We ran r2SCAN with semicore states on a Ga atom (bonded to 4 O at 1.80 to 1.93 Å) (the higher in coupling of 2 such) in amorphous mixed oxide of indium, gallium and zinc in the atomic proportions 2:1:1 (non-defective cell, melt-quench realization 6) (remark: such values missed their lab check; a learned potential made the glass) and found that its quadrupole coupling C_Q of ⁷¹Ga is 26.8 MHz.

We ran r2SCAN on polar orthorhombic (Pca21) Hf₀.₅Zr₀.₅O₂ with Fe on 12.5% of the cation sites and compensating vacancies on 3.12% of the O sites (relaxed lattice parameters and positions (zero stress), one Hf₁₄Zr₁₄Fe₄O₆₂ SQS, no configurational averaging) (remark: not checked against measurements) and found that its lattice constant a is 5.265 Å, its lattice constant b is 5.032 Å and its lattice constant c is 5.078 Å.

When gaseous W(NH2)3 (name: triamidotungsten) is calculated with r2SCAN-D4//ωB97X-D3(BJ), the electronic energy of the doublet relative to the quartet is 0.30 eV.

When a C atom (in CH3; bonded to 3 H, and to Si of the surface) of reacted AlMe2(OiPr) (split into C4H10AlO (on Ni and Si) and CH3 (on Si)) on bare, unpassivated NiSi(010) (space group No. 62, Pnma setting, b shortest) (adsorption density 0.44 nm⁻²) is calculated with RPBE ΔSCF on r2SCAN+rVV10 geometries (remark: not checked against measurements; the thin slab distorts; the surface is metastable, as it has a lower form; other products may be lower), the core-level C 1s binding-energy shift (relative to C bonded to 3 H and Al in gaseous AlMe2(OiPr), after adding the adsorbate-free surface's work function) is -1.35 eV.

We ran harmonic transition-state theory on r2SCAN+rVV10//rev-vdW-DF2 on the reaction Al(C2H5)(acac)* → Al(acac)* + C2H5* on Al/Co-terminated CoAl(110) (acac: acetylacetonate) (remark: the same calculation in rev-vdW-DF2 missed its lab check on barriers; the program warned about an electronic state; the slab's lower magnetic state isn't used) and found that its log10 of the forward rate constant in s⁻¹ (200 °C) is 7.1, its log10 of the forward rate constant in s⁻¹ (300 °C) is 8.4 and its log10 of the forward rate constant in s⁻¹ (400 °C) is 9.4.

When an O atom (bonded to 1 In and 2 Zn; 2.70 Å from the defect) at interstitial H (charge -1; as H on metal; nearest metals Zn at 1.6 Å, Zn at 1.8 Å, In at 2.6 Å, In at 2.8 Å and Zn at 3.2 Å) in a-In-Zn-O (cation ratio In:Zn = 1:1) is calculated with r2SCAN (remark: not checked against measurements; a learned potential made the glass; usually not the lowest form at this charge; includes a lasting rearrangement of the glass; without the cell's charged background, about 0.2 eV higher per unit of positive charge; with the core hole its sign may differ), the initial-state O 1s binding-energy shift (relative to its element's mean in the defect-free film) is -0.58 eV and the initial-state O 1s binding-energy shift (relative to the same atom without the defect) is -0.22 eV.

We ran LDA on polar orthorhombic (Pca21) Hf₀.₅Zr₀.₅O₂ with Sr on 3.12% of the cation sites and compensating vacancies on 1.56% of the O sites ((001) film, +2% biaxial strain, Zr₁₆Hf₁₅SrO₆₃ SQS cell, single domain, axis 1 = long axis, axis 3 ∥ P (fluorite reference)) (remark: not checked against measurements) and found that its piezoelectric constant e33 is -2.10 C/m², its piezoelectric constant e31 is -2.06 C/m², its piezoelectric constant e32 is -1.80 C/m², its piezoelectric constant e15 is -0.41 C/m² and its piezoelectric constant e24 is 0.52 C/m².

We ran r2SCAN on r2SCAN+rVV10 geometries on the reaction Si-CH3 + HCl → Si-Cl + CH4 of one molecule with one Si-CH3 bond in organosilicate glass (SiCOH) with two methyl groups to three Si (modelled as Si27C18O45H54) (at one 1.85 Å bond picked as typical, with the attacked Si bonded to 3 O and 1 C, and the leaving C to 3 H and 1 Si at angles of 108°, 112° and 113° to the bond) (remark: barely checked against measurements; the glass is a bond-switching model; probably about 0.2 eV too low, to judge by coupled cluster on molecules) and found that its transition-state energy (relative to the free gas and the empty glass) is 1.86 eV and its activation barrier (from the molecule's lowest state beside the bond) is 2.03 eV.